compound; symmetry; system; functional; result
gaseous SiMe3(CH2tBu)⁺; -; doublet, cation of: trimethyl(neopentyl)silane; ωB97X-D3(BJ); "shortest Si–C bond length (central atom to ligand) 1.842 Å; longest Si–C distance from the central atom to a ligand 2.188 Å; smallest C–Si–C valence angle 97 deg; maximum C-Si-C angle 116 deg"
gaseous SiCpH3⁺; -; doublet, cation of: (cyclopentadienyl)silane; ωB97X-D3(BJ); "shortest Si–C bond length (central atom to ligand) 1.967 Å; longest Si–C distance from the central atom to a ligand 3.633 Å; Si(center)–H(ligand) distance 1.476 Å; minimum angle between the Si–Cp and Si–H axes 81 deg; largest cyclopentadienyl–Si–H angle 116 deg; smallest H–Si–H valence angle 113 deg"
gaseous SiMe3(nBu)⁺; -; doublet, cation of: butyltrimethylsilane; ωB97X-D3(BJ); "shortest Si–C bond length (central atom to ligand) 1.842 Å; longest Si–C distance from the central atom to a ligand 2.183 Å; smallest C–Si–C valence angle 99 deg; maximum C-Si-C angle 117 deg"
gaseous SiMe2(vinyl); -; name: dimethyl(vinyl)silicon; ωB97X-D3(BJ); "shortest Si–C bond length (central atom to ligand) 1.853 Å; longest Si–C distance from the central atom to a ligand 1.877 Å; smallest C–Si–C valence angle 111 deg; maximum C-Si-C angle 112 deg"
gaseous SiMe3(OMe); -; name: methoxytrimethylsilane; ωB97X-D3(BJ); "shortest Si–C bond length (central atom to ligand) 1.861 Å; longest Si–C distance from the central atom to a ligand 1.871 Å; internuclear separation R(Si–O) 1.659 Å; smallest C–Si–C valence angle 109 deg; maximum C-Si-C angle 111 deg; minimum bond angle θ(C–Si–O) 105 deg"
gaseous SiMe3(iPr); -; name: isopropyltrimethylsilane; ωB97X-D3(BJ); "shortest Si–C bond length (central atom to ligand) 1.876 Å; longest Si–C distance from the central atom to a ligand 1.887 Å; smallest C–Si–C valence angle 109 deg; maximum C-Si-C angle 110 deg"
gaseous SiCpCl2⁺; -; singlet, cation of: dichloro(cyclopentadienyl)silicon; ωB97X-D3(BJ); "shortest Si–C bond length (central atom to ligand) 1.916 Å; longest Si–C distance from the central atom to a ligand 3.070 Å; Si(center)–Cl(ligand) distance 1.979 Å; θ_Cl-Si-Cl 114 deg; min ∠(Cl–Si–Cp) 100 deg; greatest angle between the Si–Cl and Si–Cp vectors 145 deg"
carborundum (SiC); P63mc; 4H structure, (11-22)[-1-123] shear strain applied, other strain components free to relax; r²SCAN; "shortest Si–C bond length at peak stress among bonds present in the unstrained crystal 1.81 Å; maximum Si–C bond length at peak stress (bonds as defined in the unstrained crystal) 2.01 Å"